{"formula": "monoclinic TlK2RbBr4", "sg": "P2/m", "xc": "HSE06", "calculated Eg^dir [eV]": 4.722, "G_VRH [GPa]": 7.21, "isotropic Young's modulus in the Voigt–Reuss–Hill (VRH) scheme [GPa]": 18.53, "VRH Poisson's ratio": 0.284, "polycrystalline longitudinal sound velocity [km/s]": 2.549, "polycrystalline transverse sound velocity [km/s]": 1.399}
{"formula": "ZnTa3B8", "sg": "P6/mmm", "xc": "r2SCAN", "average volume per atom [Å³ per atom]": 9.3}
{"formula": "triclinic ordered Zn0.25Cd0.75Sb2", "sg": "P1", "xc": "r2SCAN", "E_form [eV per atom]": -0.07}
{"formula": "tetragonal AgPtIn2", "sg": "P4/mmm", "xc": "r2SCAN", "average volume per atom [Å³ per atom]": 18.9}
{"formula": "tetragonal CuNiRh", "sg": "P4mm", "xc": "vdW-DF-cx", "total magnetic moment per atom [μ_B/atom]": 0.36}
{"formula": "Au2AgAl", "sg": "Cmmm", "xc": "PET-OMAD-S (machine-learned potential)", "remark": "without LO-TO splitting", "top zone-centre optical mode [cm-1]": 198}
{"formula": "WAlO4", "sg": "C2/m", "case": "+3% shear strain between [100] and [010]", "xc": "r2SCAN", "remark": "without LO-TO splitting", "top zone-centre optical mode [cm-1]": 896}
{"formula": "monoclinic Fe2As2O7", "sg": "C2/m", "xc": "PBEsol", "average volume per atom [Å³ per atom]": 11.9}
{"formula": "orthorhombic CaBa3SbTe2Cl", "sg": "Immm", "xc": "HSE06", "remark": "doubtful: the cell and its end members may not have kept one structure", "enthalpy of mixing ΔH_mix from the I4/mmm end members Ba4SbTe2Cl and Ca4SbTe2Cl [meV per atom]": 38.65}
{"formula": "C2GeSi7", "sg": "R3m", "xc": "LDA", "remark": "doubtful: it includes the strain energy of another functional's geometry", "E_form [eV per atom]": 0.31}
{"formula": "CuSiSbS", "sg": "R3m", "xc": "PET-OMAD-S (machine-learned potential)", "G_VRH [GPa]": 30.03, "isotropic Young's modulus in the Voigt–Reuss–Hill (VRH) scheme [GPa]": 78.25, "elastic stiffness c11 [GPa]": 119.6, "elastic stiffness c12 [GPa]": 45.54, "elastic stiffness c13 [GPa]": 32.36, "elastic stiffness c33 [GPa]": 135.6}
{"formula": "Pd2PtCu", "sg": "P4/mmm", "xc": "PBEsol+SOC", "average DOS within approximately ±0.2 eV of the Fermi level [states/eV per atom]": 1.346, "average Fermi velocity [10⁵ m/s]": 2.659}